## Ag$_2$InAlO$_4$ [P-3m1]
r²SCAN+SOC results
remark: The undoped crystal's own electrons and holes change the coefficient by 10 μV/K or more up to 10¹⁸ per cm³ at 900 K, and the second set's often at heavier doping and lower temperature too. Those values hang on the gap, and on giving electrons and holes the same relaxation time. r2SCAN usually makes a gap too narrow. HSE06 gives these bands a gap of 2.03 eV
undoped conductivity over relaxation time (a, 600 K): 0.00025 ×10¹⁸ per Ω m s
undoped conductivity over relaxation time (c, 600 K): 0.00032 ×10¹⁸ per Ω m s

## tetragonal NbP(101) on hexagonal Sc$_5$Si$_3$(0001)
r²SCAN+rVV10 results
remark: the work of separation and contact potential missed their lab checks
work of separation: 2.95 J/m²
contact potential: 2.80 eV

## GeIrTe [P2$_1$/c]
HSE06+SOC results
undoped conductivity over relaxation time (third, 600 K): 1.4e-05 ×10¹⁸ per Ω m s

## Sr2InTaO6 [P21/c], Sr vacancy
DFT-HSE06 results
transition level above valence band (+2/+1): 0.63 eV

## Sr$_2$MnZrS$_5$ [Cmc2$_1$]
DFT-r2SCAN results
rms displacement along one axis at 0 K (Sr): 0.046 Å
rms displacement along one axis at 0 K (Mn): 0.052 Å
rms displacement along one axis at 0 K (Zr): 0.041 Å
rms displacement along one axis at 0 K (S): 0.053 Å

## FePt5 [Amm2]
r²SCAN+SOC results
magnetic anisotropy constant: 4.69 MJ/m³
magnetic anisotropy energy: 2.6 meV per magnetic atom
magnetic anisotropy field: 17 T
magnetic hardness parameter: 3.57
bound on the energy product: 92 kJ/m³

## beta-SrNH, oxygen incorporated on the nitrogen sublattice, at the allowed chemical potentials that minimize its formation energy
r²SCAN with HSE06 band edges results
formation energy with Fermi level at valence band top (charge +1): -0.40 eV

## Dy$_2$Zn(SO$_4$)$_2$(TeO$_3$)$_2$ [P-1], at a temperature of 300 K
DFT-r2SCAN results
median free path (heat carriers): 19 nm
median lifetime (heat carriers): 7.8 ps

## Ce$_2$NiS$_4$ [P2$_1$/m]
DFT-r2SCAN results
mean Bader basin volume (Ce): 19.2 Å³
mean Bader basin volume (Ni): 11.7 Å³
mean Bader basin volume (S): 23.7 Å³

## monolayer BiOI on Cu(110)
r²SCAN+rVV10 with HSE06 band edges results
remark: this method failed a lab check: a barrier's change between two contacts, against spectra
electron barrier: -0.722 eV

## TiNb$_3$ [Fm-3m]
DFT-r2SCAN results
shear modulus: 20.5 GPa
Young's modulus: 58.9 GPa
universal anisotropy index: 1.6
experiment: Ti0.25Nb0.75 (alloy, Im-3m): Young's modulus 104 GPa (298 K, dynamic impact)

## Ba2InTaO6 [Fm-3m], W on Ta's site
r²SCAN with HSE06 band edges results
remark: further charges may be stable
emission width at 300 K (hole capture at charge 0): 0.66 eV

## Rb$_3$Au$_2$TlSb$_2$ [Pm]
r²SCAN+rVV10 results
field gradient Vzz (Au): -47.2 ×10²¹ V/m²
field gradient's asymmetry (Au): 0.12
quadrupole coupling size (Au): 624 MHz
highest NQR line (Au): 313 MHz

## Mg3FePt4 [P4/mmm]
r²SCAN+SOC results
orbital moments (spins along c, Fe): 0.075 μB
orbital moments (spins along a, Fe): 0.039 μB

## KNa2IrCl6 [R3]
r²SCAN+rVV10 results
quadrupole coupling size (Ir): 8.94 MHz
highest NQR line (Ir): 4.47 MHz

## WP$_3$O$_9$ [Cc]
r²SCAN+U results
rms displacement at 298 K (O, a): 0.111 Å
rms displacement at 298 K (O, b): 0.125 Å
rms displacement at 298 K (O, c): 0.117 Å